Computed values

DD-r²SCAN predicts that As_O in monoclinic HfO2 [P21/c] (3-fold Hf-coordinated O site, mean distance 2.08 Å, total magnetic moment 1 μB for q = +2 and 0 μB for q = +1, metastable configuration for q = +1) (remark: it has rearranged away from the named sites; one charge is never the lowest (negative U); the host also self-traps holes; such barriers missed their lab check, and real ones can be far lower) has a hole capture barrier E_b (classical, CCD, initial charge state q = +1) of 1.54 eV and a nonradiative hole capture barrier in the Marcus approximation, charge state +1 before capture of 1.31 eV.